C13H9NO4 (P-1) by r2SCAN+rVV10 → C44 3.7 GPa, C55 9.7 GPa, C66 10.5 GPa, C14 0.9 GPa, C15 3.0 GPa, C16 8.8 GPa
Nb2PdIn (Pmma) by r2SCAN meta-GGA → Nb 4d orbital occupancy per atom 4.2, DOS-weighted average of E − EF over occupied Nb 4d states -2.02 eV, Pd 4d orbital occupancy per atom 9.3, DOS-weighted average of E − EF over occupied Pd 4d states -3.48 eV, In 5s orbital occupancy per atom 1.0, DOS-weighted average of E − EF over occupied In 5s states -6.45 eV